Calculated properties

## dissociative electron attachment to gas-phase GaCl3(OH2) giving GaCl2(OH2)⁻ (a weakly bound complex of fragments) + Cl
PBE0-D3(BJ)//ωB97X-D3(BJ) results
remark: not checked against measurements
thermodynamic threshold energy at 0 K: 1.35 eV

## the gas-phase dissociative electron attachment e⁻ + GeCl3(NEtMe) → GeCl3⁻ + NEtMe
ωB97M-V//ωB97X-D3(BJ) results
remark: not checked against measurements
thermodynamic threshold energy at 0 K: -0.84 eV

## the gas-phase dissociative ionization e⁻ + GeMeBr → GeMe + Br⁺ + 2 e⁻
CCSD(T)//ωB97X-D3(BJ) results
remark: not checked against measurements
thermodynamic threshold energy at 0 K: 15.20 eV

## the gas-phase dissociative ionization e⁻ + Mo(NtBu)(NMe2) → Mo(NtBu)⁺ + NMe2 + 2 e⁻
ωB97M-V//ωB97X-D3(BJ) results
remark: not checked against measurements
thermodynamic threshold energy at 0 K: 9.44 eV

## gas-phase dissociative ionization e⁻ + RhCp(N2) → Rh(N2) + Cp⁺ + 2 e⁻
r2SCAN-D4//ωB97X-D3(BJ) results
remark: not checked against measurements; a ground state's spin is unsure
thermodynamic threshold energy at 0 K: 11.50 eV

## gas-phase dissociative ionization e⁻ + ZnCl2(OMe2) → ZnCl(OMe2)⁺ + Cl + 2 e⁻
B2GP-PLYP-D3(BJ)//ωB97X-D3(BJ) results
remark: not checked against measurements
thermodynamic threshold energy at 0 K: 10.84 eV

## gas-phase dissociative ionization e⁻ + GaMeCl2 → GaCl2 + CH3⁺ + 2 e⁻
ωB97M-V//ωB97X-D3(BJ) results
remark: not checked against measurements
thermodynamic threshold energy at 0 K: 12.95 eV

## dissociative attachment process e + AsH(CF3) → H + As(CF3)⁻ in the gas phase
CCSD(T)//ωB97X-D3(BJ) results
remark: not checked against measurements
thermodynamic threshold energy at 0 K: 1.17 eV

## dissociative attachment process e + H2NO → O + NH2⁻ in the gas phase
CCSD(T)//ωB97X-D3(BJ) results
remark: not checked against measurements
thermodynamic threshold energy at 0 K: 2.97 eV

## electron-impact ion-pair formation from gas-phase CoHF2 giving CoHF⁺ and F⁻
B2GP-PLYP-D3(BJ)//ωB97X-D3(BJ) results
remark: not checked against measurements; spin-contaminated
thermodynamic threshold energy at 0 K: 10.70 eV

## Cl⁻ production by DEA to gas-phase SiCl3(NH3) with SiCl2(NH3) as the neutral fragment
B2GP-PLYP-D3(BJ)//ωB97X-D3(BJ) results
remark: not checked against measurements
thermodynamic threshold energy at 0 K: -1.25 eV

## Br⁺ fragment ion production via e⁻ + PF2Br → PF2 + Br⁺ + 2e⁻ in the gas phase
PBE0-D3(BJ)//ωB97X-D3(BJ) results
remark: not checked against measurements
thermodynamic threshold energy at 0 K: 14.72 eV

## gas-phase dissociative ionization e⁻ + SiF3(NHtBu) → SiF2(NHtBu) + F⁺ + 2 e⁻
B2GP-PLYP-D3(BJ)//ωB97X-D3(BJ) results
remark: not checked against measurements
thermodynamic threshold energy at 0 K: 24.34 eV

## fragmentation of an isolated FeBr(CO) molecule into FeBr⁻ and CO upon electron attachment
B2GP-PLYP-D3(BJ)//ωB97X-D3(BJ) results
remark: not checked against measurements
thermodynamic threshold energy at 0 K: 0.32 eV

## electron-impact fragmentation of RuI2(CO)2 gas into the anion RuI2(CO)⁻ and the cation CO⁺
ωB97M-V//ωB97X-D3(BJ) results
remark: not checked against measurements
thermodynamic threshold energy at 0 K: 12.47 eV

## gas-phase dissociative electron attachment e⁻ + AlMe2(nBu) → AlMe(nBu)⁻ + CH3
r2SCAN-D4//ωB97X-D3(BJ) results
remark: not checked against measurements
thermodynamic threshold energy at 0 K: 2.47 eV

## gas-phase electron–CoCl2 collision process yielding the CoCl⁺ fragment ion, a neutral Cl atom and 2 free electrons
PBE0-D3(BJ)//ωB97X-D3(BJ) results
remark: not checked against measurements
thermodynamic threshold energy at 0 K: 12.84 eV

## the gas-phase dissociative ionization e⁻ + ZnEt2(SMe2) → ZnEt(SMe2) + C2H5⁺ + 2 e⁻
ωB97M-V//ωB97X-D3(BJ) results
remark: not checked against measurements
thermodynamic threshold energy at 0 K: 10.89 eV

## fragmentation of an isolated ZnCl2(CO) molecule into ZnCl2⁻ and CO upon electron attachment
ωB97M-V//ωB97X-D3(BJ) results
remark: not checked against measurements
thermodynamic threshold energy at 0 K: -0.95 eV

## gas-phase reaction e + Hf(OH) → OH⁺ + Hf + 2e
ωB97M-V//ωB97X-D3(BJ) results
remark: not checked against measurements; an atom's spin-orbit lowering may be too small
thermodynamic threshold energy at 0 K: 18.61 eV

## gas-phase dissociative ionization e⁻ + In(NMe2)3 → In(NMe2)2⁺ + NMe2 + 2 e⁻
PBE0-D3(BJ)//ωB97X-D3(BJ) results
remark: not checked against measurements; a ground state's spin is unsure
thermodynamic threshold energy at 0 K: 8.54 eV

## the gas-phase dissociative ionization e⁻ + TiCpH → TiCp + H⁺ + 2 e⁻
PBE0-D3(BJ)//ωB97X-D3(BJ) results
remark: not checked against measurements; a ground state's spin is unsure
thermodynamic threshold energy at 0 K: 16.67 eV

## fragmentation of an isolated TiCl3(OSiH3) molecule into TiCl3⁻ and SiH3O upon electron attachment
r2SCAN-D4//ωB97X-D3(BJ) results
remark: not checked against measurements
thermodynamic threshold energy at 0 K: 2.99 eV

## the gas-phase dissociative electron attachment e⁻ + SiMe(OSiH3) → Si(OSiH3) + CH3⁻
r2SCAN-D4//ωB97X-D3(BJ) results
remark: not checked against measurements
thermodynamic threshold energy at 0 K: 3.06 eV

## the gas-phase dissociative electron attachment e⁻ + Ti(SiH3)4 → Ti(SiH3)3⁻ + SiH3
CCSD(T)//ωB97X-D3(BJ) results
remark: not checked against measurements; a large triples correction
thermodynamic threshold energy at 0 K: -0.73 eV

## dissociative attachment process e + MoF4Cl2 → Cl + MoF4Cl⁻ in the gas phase
ωB97M-V//ωB97X-D3(BJ) results
remark: not checked against measurements
thermodynamic threshold energy at 0 K: -2.16 eV

## gas-phase dissociative ionization e⁻ + Rh(iPr-amd)(CO)2 → Rh(CO)2⁺ + iPr-amd + 2 e⁻, iPr-amd: N,N'-diisopropylacetamidinato
ωB97M-V//ωB97X-D3(BJ) results
remark: not checked against measurements; a ground state's spin is unsure
thermodynamic threshold energy at 0 K: 11.61 eV

## gas-phase dissociative ionization e⁻ + SiF(OMe)3 → SiF(OMe)2 + OCH3⁺ (rearranged) + 2 e⁻
r2SCAN-D4//ωB97X-D3(BJ) results
remark: not checked against measurements
thermodynamic threshold energy at 0 K: 12.42 eV

## gas-phase dissociative ionization e⁻ + GaEt2 → GaEt + C2H5⁺ + 2 e⁻
CCSD(T)//ωB97X-D3(BJ) results
remark: not checked against measurements
thermodynamic threshold energy at 0 K: 9.32 eV

## gas-phase ion-pair formation e⁻ + Sn(nBu)Cl3 → SnCl3⁻ + nBu⁺ (rearranged) + e⁻
ωB97M-V//ωB97X-D3(BJ) results
remark: not checked against measurements
thermodynamic threshold energy at 0 K: 5.72 eV

## gas-phase dissociative ionization e⁻ + WF6(NMe3) → WF6 + NMe3⁺ + 2 e⁻
r2SCAN-D4//ωB97X-D3(BJ) results
remark: not checked against measurements
thermodynamic threshold energy at 0 K: 7.94 eV

## dissociative attachment process e + HfCl3Br → Cl + HfCl2Br⁻ in the gas phase
r2SCAN-D4//ωB97X-D3(BJ) results
remark: not checked against measurements
thermodynamic threshold energy at 0 K: 4.13 eV